{"compound": "amorphous multicomponent oxide with In, Ga and Zn cations in a mole ratio of 1:2:1", "system": "In atom (neighbours O at 2.06, 2.09, 2.17, 2.19 and 2.24 Å; nearest metal Ga at 2.71 Å; 4.98 Å from the defect) at an O vacancy (charge +1; the missing O was bonded to 1 Ga and 3 Zn; nearest metals Zn at 1.8 Å, Zn at 1.8 Å, Zn at 2.1 Å, Ga at 2.7 Å and In at 3.5 Å)", "method": "HSE06 on r2SCAN geometries", "remark": "a learned potential made the glass; it may ionize in a larger cell; this form is never the stable one in HSE06", "integrated s spin density within the atom's PAW sphere [electrons]": 0.004, "α minus β p-electron population in the atom's PAW sphere [electrons]": 0.001, "d component of the site-projected spin magnetisation (PAW sphere) [electrons]": 0.000}